First-principles data

Crystal & Space group & Functional & Remark & Energy of mixing from HfVS4 and ZrVS4 in the P2/m structure [meV/atom] \\
\hline
V2ZrHfS8 & C2/m & GGA-PBE & doubtful: it includes the strain energy of another functional's geometry & -0.486 \\